Calculated properties

According to r2SCAN+rVV10, the reaction O-H* + GeCl4 + NH3 → O-GeCl3* + NH3·HCl (first ligand exchange) on (101) face of α-cristobalite (SiO2) bearing 4.9 single silanols (≡Si–OH) per square nanometre (1.63 nm² supercell) (remark: not checked against measurements) has a coadsorption energy of both molecules in the pre-reaction state, negative when bound of -1.25 eV and an energy change on going from infinitely separated reactants to surface-bound products, before any desorb of -1.76 eV.